r2SCAN+rVV10 run on a free-standing (101) film of 6 cation layers cut from tetragonal (P42/nmc) HfO2, indexed on a 3.6 × 3.6 × 5.2 Å cell, with 2 H2O taken up on each face, doped with 2 N for O and 1 O vacancy per 45 Å² cell, dopants in the middle layers (remark: not checked against measurements) finished: solution energy (taking up NH3 and giving off H2O) = 2.619 eV per N